| formula | space group | functional | mean distance between the germanium site and the 6 closest atoms [Å] |
|---|---|---|---|
| Ge2SnSSe5 | Cm, #8 | r²SCAN+D3(BJ) | 2.543 |